Simulation summary

With PET-MAD-S 1.6 (machine-learned potential), we obtain for LiZnIn2 in R-3m a volume of 20 Å³ per atom.